First-principles data

Calculations on Li replacing Ga (5-fold site) in Sr2MgGa3Al4 intermetallic (C222) (1 in 9) with r2SCAN meta-GGA yield a unit-cell edge length a of 6.195 Å, a unit cell dimension b of 6.184 Å, a unit-cell parameter c of 11.48 Å, a ⟨d_NN⟩ (dopant site, 5-fold coordination) of 2.653 Å and a relative change in mean atomic volume of 0.371 %.
Calculations on At1 K1 (Fm-3m) with r2SCAN meta-GGA yield a unit-cell edge length a of 7.277 Å.
Calculations on Li replacing Ag in SrPtAgGa2 intermetallic (Cmme) (1 in 6) with r2SCAN meta-GGA yield a unit-cell edge length a of 6.314 Å, a unit cell dimension b of 6.330 Å, a unit-cell parameter c of 10.39 Å, a ⟨d_NN⟩ (dopant site, 4-fold coordination) of 2.684 Å and a relative change in mean atomic volume of 0.017 %.
With HSE06 hybrid DFT, we obtain for Na replacing Ga (site 1 of 2) in monoclinic Ga2S3 (25% Na) a unit-cell edge length a of 11.35 Å, a unit cell dimension b of 6.982 Å, a unit-cell parameter c of 6.804 Å, a ⟨d_NN⟩ (dopant site, 4-fold coordination) of 2.891 Å and a relative change in mean atomic volume of 5.714 %.
With r2SCAN meta-GGA, we obtain for Pd replacing Ir (12-fold site) in hafnium iridium boride Hf3Ir5B2 (P4/mbm) (5% Pd) a unit-cell edge length a of 9.222 Å, a unit-cell parameter c of 3.390 Å, a ⟨d_NN⟩ (dopant site, 2-fold coordination) of 2.404 Å and a relative change in mean atomic volume of 0.134 %.
Calculations on Ge replacing Mg in hexagonal MgB2 (1 in 8) with r2SCAN meta-GGA yield a unit-cell edge length a of 3.066 Å, a unit-cell parameter c of 3.513 Å, a ⟨d_NN⟩ (dopant site, 12-fold coordination) of 2.503 Å and a relative change in mean atomic volume of -0.115 %.
With DFT (PBEsol), we obtain for Mg replacing Ga (site 3 of 5) in Ga5 N3 P2 (R3m) (1 in 15) a unit-cell edge length a of 3.401 Å, a unit-cell parameter c of 43.47 Å, a ⟨d_NN⟩ at the dopant site of 1.955 Å and a relative change in mean atomic volume of -0.443 %.
With r2SCAN meta-GGA, we obtain for Y replacing La (15-fold site) in lanthanum aluminum oxide La3AlO (Cmcm) (1 in 18) a unit-cell edge length a of 3.866 Å, a unit cell dimension b of 12.96 Å, a unit-cell parameter c of 10.19 Å, a ⟨d_NN⟩ (dopant site, 2-fold coordination) of 2.333 Å and a relative change in mean atomic volume of -1.316 %.
With r2SCAN meta-GGA, we obtain for Sc replacing Pd in L12 Pd3Sn (1 in 24) a unit-cell edge length a of 4.024 Å, a ⟨d_NN⟩ (dopant site, 12-fold coordination) of 2.861 Å and a relative change in mean atomic volume of 1.131 %.
Calculations on VHf3NbC5 (Imm2) with r2SCAN meta-GGA yield a unit-cell edge length a of 3.201 Å, a unit cell dimension b of 4.526 Å, a unit-cell parameter c of 15.94 Å, a ρ_calc of 10.63 g/cm^3, an avg. NN distance r_NN of 2.237 Å and a shortest interatomic distance d_min of 2.190 Å.
With DFT (PBEsol), we obtain for Sn replacing Fe in manganese iron silicide MnFe2Si (Fm-3m) (1 in 16) a unit-cell edge length a of 5.589 Å, a ⟨d_NN⟩ (dopant site, 8-fold coordination) of 2.561 Å and a relative change in mean atomic volume of 3.730 %.
With r2SCAN meta-GGA, we obtain for Ru2IrNiAl4 intermetallic (R-3m) a unit-cell edge length a of 4.179 Å and a unit-cell parameter c of 20.45 Å.
With r2SCAN meta-GGA, we obtain for Ni substituting for Ag (5-fold site) in Sr2PdAg3Sb4 (P-4m2) (6.67% Ni) a unit-cell edge length a of 4.694 Å, a unit-cell parameter c of 11.45 Å, a ⟨d_NN⟩ (dopant site, 5-fold coordination) of 2.560 Å and a relative change in mean atomic volume of -1.146 %.
With r2SCAN meta-GGA, we obtain for ordered Cd0.5Zn0.5S (P-4m2) a unit-cell edge length a of 3.957 Å and a unit-cell parameter c of 11.41 Å.
Calculations on Mo3Ir2Ni intermetallic (Amm2) with r2SCAN meta-GGA yield a unit-cell edge length a of 13.12 Å, a unit cell dimension b of 2.743 Å, a unit-cell parameter c of 4.758 Å, a ρ_calc of 14.18 g/cm^3, an avg. NN distance r_NN of 2.680 Å and an average distance from Mo to its 12 nearest neighbors of 2.723 Å.
Calculations on Ta replacing vanadium (site 3 of 4) in C3 Nb2 Si1 V2 (P3m1) (8.33% Ta) with r2SCAN meta-GGA yield a unit-cell edge length a of 3.079 Å, a unit-cell parameter c of 22.37 Å, a ⟨d_NN⟩ (dopant site, 6-fold coordination) of 2.180 Å and a relative change in mean atomic volume of 0.980 %.
Calculations on Si replacing Ga (site 3 of 8) in ordered GaTe0.5Se0.375S0.125 (P1) (1 in 16) with rVV10 yield a unit-cell edge length a of 4.023 Å, a unit cell dimension b of 6.891 Å, a unit-cell parameter c of 16.93 Å, a ⟨d_NN⟩ (dopant site, 4-fold coordination) of 2.433 Å and a relative change in mean atomic volume of 0.301 %.
Calculations on Mg1 O8 P2 Sn1 (C2/m) with r2SCAN meta-GGA yield a unit-cell edge length a of 7.908 Å, a unit cell dimension b of 5.261 Å, a unit-cell parameter c of 6.538 Å, a ρ_calc of 4.066 g/cm^3, an avg. NN distance r_NN of 1.603 Å and an average distance from Mg to its 6 nearest neighbors of 2.119 Å.
With r2SCAN+D3(BJ), we obtain for S replacing I (site 2 of 3) in Cl1 I2 Zr1 (Amm2) (1 in 16) a unit-cell edge length a of 6.358 Å, a unit cell dimension b of 12.35 Å, a unit-cell parameter c of 7.305 Å, a ⟨d_NN⟩ (dopant site, 2-fold coordination) of 2.428 Å and a relative change in mean atomic volume of -1.101 %.
Calculations on CaSc2Pt3 (P4/mmm) with r2SCAN meta-GGA yield a unit-cell edge length a of 3.316 Å, a unit-cell parameter c of 10.28 Å, a ρ_calc of 10.50 g/cm^3, an avg. NN distance r_NN of 2.832 Å and a shortest interatomic distance d_min of 2.753 Å.
Calculations on Sc4PdAu2Ga (R-3m) with r2SCAN meta-GGA yield a unit-cell edge length a of 4.748 Å and a unit-cell parameter c of 23.22 Å.
With r2SCAN meta-GGA, we obtain for Pt replacing Pd (next to 4 Ag and 8 Pd) in Pd6AuAg intermetallic (P4/mmm) (1 in 24) a unit-cell edge length a of 3.958 Å, a unit-cell parameter c of 7.908 Å, a ⟨d_NN⟩ (dopant site, 12-fold coordination) of 2.794 Å and a relative change in mean atomic volume of 0.023 %.
With r2SCAN+rVV10, we obtain for vanadium replacing W in Cl4 O1 W1 (I4) (1 in 5) a unit-cell edge length a of 8.393 Å, a unit-cell parameter c of 3.887 Å, a ⟨d_NN⟩ at the dopant site of 1.632 Å and a relative change in mean atomic volume of -0.462 %.
Calculations on Bi replacing Se in S2 Se1 Zn3 (P-4m2) (1 in 8) with r2SCAN meta-GGA yield a unit-cell edge length a of 3.876 Å, a unit-cell parameter c of 16.66 Å, a ⟨d_NN⟩ (dopant site, 4-fold coordination) of 2.617 Å and a relative change in mean atomic volume of 1.331 %.
Calculations on a nanosheet of barium lead iodide BaPbI with r2SCAN meta-GGA yield a unit-cell edge length a of 4.973 Å and a vertical height h between the lowest and highest atoms of 9.175 Å.
With r2SCAN meta-GGA, we obtain for N replacing C (site 1 of 8) in C4 Nb1 Si3 (Pm) (1 in 16) a unit-cell edge length a of 5.517 Å, a unit cell dimension b of 3.116 Å, a unit-cell parameter c of 10.46 Å, a ⟨d_NN⟩ (dopant site, 4-fold coordination) of 1.978 Å and a relative change in mean atomic volume of -0.539 %.
Calculations on a thin (100)-oriented layer of La3Pd intermetallic (about 7 Å thick) with DFT (PBEsol) yield a unit-cell edge length a of 6.553 Å, a unit cell dimension b of 10.18 Å, an avg. NN distance r_NN of 2.860 Å and a vertical height h between the lowest and highest atoms of 6.386 Å.
With r2SCAN meta-GGA, we obtain for Ta replacing Y in Y2IrPt3Al4 intermetallic (P-4m2) (1 in 8) a unit-cell edge length a of 4.139 Å, a unit-cell parameter c of 10.46 Å and a relative change in mean atomic volume of -0.974 %.
With DFT (PBEsol), we obtain for FePt2 intermetallic (I4/mmm) a unit-cell edge length a of 2.721 Å, a unit-cell parameter c of 11.30 Å, a ρ_calc of 17.71 g/cm^3, an avg. NN distance r_NN of 2.620 Å and a shortest interatomic distance d_min of 2.620 Å.
With r2SCAN meta-GGA, we obtain for Se substituting for Sb (site 1 of 4) in In3AlAs2Sb2 (Cm) (1 in 8) a unit-cell edge length a of 28.77 Å, a unit cell dimension b of 4.419 Å, a unit-cell parameter c of 7.636 Å, a ⟨d_NN⟩ (dopant site, 4-fold coordination) of 2.751 Å and a relative change in mean atomic volume of -0.110 %.
With r2SCAN meta-GGA, we obtain for As replacing O in LiNbO3-type NiTiO3 (1 in 24) (remark: not the ground state) a unit-cell edge length a of 5.063 Å, a unit-cell parameter c of 14.02 Å, a ⟨d_NN⟩ (dopant site, 4-fold coordination) of 2.308 Å and a relative change in mean atomic volume of 3.834 %.
With rVV10, we obtain for ordered In0.25Ga0.75Te0.75S0.25 (P3m1) a unit-cell edge length a of 4.117 Å and a unit-cell parameter c of 16.71 Å.